First-principles data

| compound | symmetry | case | method | remark | site preference energy over off-center B in a vacant Ru site (any replaced atom returned to the bulk) [eV] |
|---|---|---|---|---|---|
| Ru | P63/mmc | interstitial B, 96-site supercell | DFT-r2SCAN | not checked against measurements | 1.06 |